Calculated properties

PET-OMat-S (machine-learned potential) gives ZrAsP (#26) an enthalpy of formation of -0.88 eV atom⁻¹.
SevenNet-0 (machine-learned potential) gives HfTiSi2 (Pmc21) an enthalpy of formation of -0.81 eV atom⁻¹.
PBE+D4 predicts that Ca2NBr (#166) (remark: doubtful: it includes the strain energy of another functional's geometry) has an enthalpy of formation of -1.61 eV atom⁻¹.
DFT (PBEsol) gives the Ti-Ni compound Ti3Ni (#221) an enthalpy of formation of -0.09 eV atom⁻¹.
DFT (LDA) predicts that ordered Mg0.5Zn0.5O (#156) (remark: doubtful: it includes the strain energy of another functional's geometry) has an enthalpy of formation of -2.34 eV atom⁻¹.
DFT (PBEsol) gives CsRbTeBr6 (#216) an enthalpy of formation of -1.34 eV atom⁻¹.
PBE+rVV10L predicts that a sheet of WSeTe (#160) (layer number N = 1) (remark: doubtful: it includes the strain energy of another functional's geometry) has an enthalpy of formation of -0.20 eV atom⁻¹.
r2SCAN+D4 gives a sheet of InSbSe3 (#160) (layer number N = 1) (remark: doubtful: it includes the strain energy of another functional's geometry) an enthalpy of formation of -0.44 eV atom⁻¹.
RPBE predicts that a sheet of tungsten rhenium molybdenum sulfide WReMoS6 has an enthalpy of formation of -0.57 eV atom⁻¹.
MACE-MPA-0 (machine-learned potential) predicts that the cobalt nickel boride CoNiB2 (#38) has an enthalpy of formation of -0.29 eV atom⁻¹.
DFT (PBEsol) predicts that Cs2NF (#44) has an enthalpy of formation of -0.37 eV atom⁻¹.
PET-OMat-S (machine-learned potential) gives the Ru-Rh compound Ru5Rh2 (#12) an enthalpy of formation of 0.07 eV atom⁻¹.